PBEsol on HSE06 geometries gives a Te substitutional in c-Si (charge +1, spin 1/2, about Td symmetry, nucleus: Si with 4 Si at 2.35 to 2.36 Å, 3.87 Å from the atom with the most spin, mean of 12 alike) (remark: probably depends on the cell's size; sensitive to the k-mesh) a spin-up minus spin-down electron count in the atom's Voronoi cell of 0.008 electrons. DD-PBE0 on HSE06 geometries predicts that a substitutional B impurity at the Si site in α-quartz SiO2 (charge 0, spin 1/2, about C1 symmetry, nucleus: Si with 4 O at 1.61 Å, 4.14 Å from the atom with the most spin) has a spin-up minus spin-down electron count in the atom's Voronoi cell of 0.000 electrons. DD-PBE0 on HSE06 geometries predicts that Co at an interstitial site in baddeleyite-type HfO2 (charge +1, spin 1, about Ci symmetry, nucleus: Co with 4 O at 2.00 to 2.04 Å and 2 Hf at 2.48 Å, part of the defect and with the most spin) has a spin-up minus spin-down electron count in the atom's Voronoi cell of 1.907 electrons. HSE06 hybrid DFT predicts that the Ti–vacancy complex (Ti_Si–V_C) in 4H-SiC (4H polytype, charge +1, spin 1/2, on the hexagonal site of C and the quasi-cubic site of Si, about Cs symmetry, nucleus: Si with 3 C at 1.86 to 1.87 Å, 2.82 Å from the atom with the most spin) has a spin-up minus spin-down electron count in the atom's Voronoi cell of 0.171 electrons, an atomic s spin population ρs (PAW sphere) of 0.009 electrons, a p-orbital spin population in the atom's PAW sphere of 0.061 electrons and a d contribution to the site's PAW-sphere spin magnetisation of 0.006 electrons. DD-PBE0 on HSE06 geometries gives Sn on Si's site in β-Si3N4 (space group P63/m) (charge -1, spin 1/2, about Cs symmetry, nucleus: Si with 4 N at 1.68 to 1.76 Å, 3.07 Å from the atom with the most spin, mean of 2 alike) (remark: this charge is never the stable one) a spin-up minus spin-down electron count in the atom's Voronoi cell of 0.003 electrons. PBEsol on HSE06 geometries predicts that Al on Si's site in Si2N2O (space group Cmc21) (charge +1, spin 1, about C1 symmetry, nucleus: Si with 1 O at 1.61 Å and 3 N at 1.70 to 1.76 Å, 1.76 Å from the atom with the most spin) has a spin-up minus spin-down electron count in the atom's Voronoi cell of -0.002 electrons. PBEsol on HSE06 geometries predicts that Al on Ga's site next to N on O's site in InGaZnO4 (space group P2/m) (Ga and Zn ordered in rows, charge +2, spin 1/2, on the O site with 2 Ga and 2 Zn at a mean 1.99 Å, about Cs symmetry, nucleus: Al with 4 O at 1.76 to 2.04 Å and 1 N at 1.85 Å, part of the defect, 1.85 Å from the atom with the most spin) has a spin-up minus spin-down electron count in the atom's Voronoi cell of 0.002 electrons.